Computed values

At the transition-state theory on rev-vdW-DF2//r²SCAN+rVV10 (no better than guessing on published processes) level, the initial uptake of HfCl4 after the inhibitor benzaldehyde (100 Pa; a layer with a one-molecule gap in each cell wherever it stays) on bare tungsten(110) versus amorphous SiO2, OH coverage 4.1 nm⁻² (precursor partial pressure 10 Pa) (remark: this method missed its lab check on sticking probabilities; first steps on ideal surfaces, not a film's selectivity; one patch of a glass that a learned potential made; the slab has a lower form; this approach missed its lab check on selectivity; uptake on W(110) may be too high) shows a log10 of the uptake rate ratio of W(110) to SiO2 at 150 °C of 0.1, a log10 of the uptake rate ratio of W(110) to SiO2 at 250 °C of 0.4 and a log10 of the uptake rate ratio of W(110) to SiO2 at 350 °C of 1.0.